osmium monosilicide (Pm-3m, #221), vacant Os site (Va_Os) by DFT-r2SCAN (remark: this method missed its lab check on diffusion in compounds; uses lower magnetic states in which it wasn't relaxed) → effective energy of formation of the defect at 300 °C, stoichiometric crystal 0.89 eV
vanadium trialuminide (I4/mmm, #139), Al–V vacancy pair, Strukturbericht D0_22 by DFT-PBEsol (remark: the same calculation in r2SCAN missed its lab check on diffusion in compounds; uses lower magnetic states in which it wasn't relaxed) → effective energy of formation of the defect at 300 °C, stoichiometric crystal 2.87 eV
lanthanum disilicide (I4_1/amd, #141), native La interstitial (La_i) by RPBE (remark: not checked against measurements; its lowest form is La on Si's site plus Si interstitial) → effective energy of formation of the defect at 300 °C, stoichiometric crystal 6.60 eV, pair binding energy (positive if bound) for La on Si's site and Si interstitial 1.19 eV
Al adatom on Al/Cu-terminated θ-CuAl2(101), surface atoms displaced to the lowest-energy structure found in the as-cut cell by RPBE (remark: not checked against measurements; this form of the face wouldn't be stable in equilibrium) → effective formation energy (stoichiometric bulk reference, 300 °C) 0.53 eV
the Ni adatom on Al/Ni-terminated CsCl-type NiAl(211), ideal cut by DFT-r2SCAN (remark: not checked against measurements; its lowest form is Ni on Al's site plus Al adatom; uses lower magnetic states in which it wasn't relaxed) → effective formation energy (stoichiometric bulk reference, 300 °C) 0.56 eV
HfAl (Cmcm, #63), Hf–Al vacancy pair by DFT-r2SCAN (remark: this method missed its lab check on diffusion in compounds) → effective energy of formation of the defect at 300 °C, stoichiometric crystal 4.64 eV
the Lu adatom on Al-terminated L12 Al3Lu(110), ideal cut, lowest-energy termination by RPBE (remark: not checked against measurements; its lowest form is Lu on Al's site plus Al adatom; this ideal face wouldn't be stable in equilibrium) → effective formation energy (stoichiometric bulk reference, 300 °C) 0.67 eV
Mo3Si (Pm-3n), Mo on Si's site paired with one Si vacancy by DFT-PBEsol (remark: the same calculation in r2SCAN missed its lab check on diffusion in compounds) → effective energy of formation of the defect at 300 °C, stoichiometric crystal 4.83 eV
Al adatom on the Al-terminated (11-1) surface of C2/m CuAl, β = 125° unit cell, top atoms displaced to the lowest-energy structure found in the original surface cell by DFT-r2SCAN (remark: not checked against measurements; another, rearranged cut of this plane is lower; this form of the face wouldn't be stable in equilibrium) → effective formation energy (stoichiometric bulk reference, 300 °C) -0.03 eV
Pd2Al3 (P-3m1, #164), native Pd interstitial (Pd_i) by DFT-r2SCAN (remark: not checked against measurements) → effective energy of formation of the defect at 300 °C, stoichiometric crystal 0.60 eV
pentatungsten trisilicide (I4/mcm, #140), native W interstitial (W_i) by RPBE (remark: not checked against measurements; its lowest form is W on Si's site plus Si interstitial) → effective energy of formation of the defect at 300 °C, stoichiometric crystal 4.72 eV, pair binding energy (positive if bound) for W on Si's site and Si interstitial 0.72 eV
Al4Ca (I4/mmm), interstitial Al by DFT-r2SCAN (remark: not checked against measurements) → effective energy of formation of the defect at 300 °C, stoichiometric crystal 2.06 eV
Al5Mo (R-3c, #167), substitutional Mo on the Al sublattice paired with a single Al vacancy by RPBE (remark: the same calculation in r2SCAN missed its lab check on diffusion in compounds) → effective energy of formation of the defect at 300 °C, stoichiometric crystal 2.95 eV
Lu adatom on Al2Lu(100) (C15 structure, Lu termination), ideal surface with the energetically preferred termination by DFT-r2SCAN (remark: not checked against measurements; its lowest form is Lu on Al's site plus Al adatom; uses lower magnetic states in which it wasn't relaxed; this ideal face wouldn't be stable in equilibrium) → effective formation energy (stoichiometric bulk reference, 300 °C) 0.47 eV
gold dialuminide (Fm-3m, #225), vacant Au site (Va_Au) by RPBE (remark: the same calculation in r2SCAN missed its lab check on diffusion in compounds) → effective energy of formation of the defect at 300 °C, stoichiometric crystal 1.83 eV
single Al vacancy at the Al-terminated RuAl(100) surface (CsCl type), ideal surface with the energetically preferred termination by DFT-PBEsol (remark: not checked against measurements; uses lower magnetic states in which it wasn't relaxed) → effective formation energy (stoichiometric bulk reference, 300 °C) 1.33 eV
Ca adatom on Al2Ca(100) (C15 structure, Ca termination), ideal surface with the energetically preferred termination by DFT-r2SCAN (remark: not checked against measurements; uses lower magnetic states in which it wasn't relaxed; this ideal face wouldn't be stable in equilibrium) → effective formation energy (stoichiometric bulk reference, 300 °C) 0.75 eV
single Ca vacancy at the Ca-terminated CaSi(110) surface (CrB type), ideal surface with the energetically preferred termination by DFT-PBEsol (remark: not checked against measurements; uses lower magnetic states in which it wasn't relaxed; this ideal face wouldn't be stable in equilibrium) → effective formation energy (stoichiometric bulk reference, 300 °C) 0.13 eV
Al atom adsorbed on Al-terminated D022-Al3Nb(101), ideal surface with the energetically preferred termination by DFT-PBEsol (remark: not checked against measurements; this ideal face wouldn't be stable in equilibrium) → effective formation energy (stoichiometric bulk reference, 300 °C) 0.37 eV
Si adatom on the Ir/Si-terminated (010) surface of MnP-type IrSi, ideal, unreconstructed surface by DFT-r2SCAN (remark: not checked against measurements; the perfect crystal would probably distort at 0 K; this ideal face wouldn't be stable in equilibrium; the crystal distorts easily, so it may depend on the cell; may not be converged with the cell's size) → effective formation energy (stoichiometric bulk reference, 300 °C) 0.86 eV
Ni3Si (Pm-3m), Ni-Si divacancy by DFT-r2SCAN (remark: this method missed its lab check on diffusion in compounds; uses lower magnetic states in which it wasn't relaxed) → effective energy of formation of the defect at 300 °C, stoichiometric crystal 3.48 eV
zirconium trialuminide (Pm-3m, #221), substitutional Zr on the Al sublattice paired with a single Al vacancy by RPBE (remark: the same calculation in r2SCAN missed its lab check on diffusion in compounds) → effective energy of formation of the defect at 300 °C, stoichiometric crystal 1.37 eV
single Si vacancy at the mixed Ru/Si-terminated RuSi(211) surface (CsCl type), ideal, unreconstructed surface by DFT-r2SCAN (remark: not checked against measurements; this ideal face wouldn't be stable in equilibrium) → effective formation energy (stoichiometric bulk reference, 300 °C) 2.06 eV
Al adatom on the Al-terminated (001) surface of P21/m AuAl, ideal bulk cut, most stable termination, unit cell with β = 92° by DFT-r2SCAN (remark: not checked against measurements; its lowest form is Al on Au's site plus Au adatom; may include the magnetism of the slab's underside; this ideal face wouldn't be stable in equilibrium) → effective formation energy (stoichiometric bulk reference, 300 °C) -0.02 eV